DFT results

When ordered Sr₀.₅Ba₀.₅HfO₃ (space group P4/mmm) (+0.8% biaxial strain in the (110) plane) is calculated with DFT-PBE, the strain energy per atom is 1.672 meV per atom and the mean biaxial stress (tension positive) is 2.494 GPa.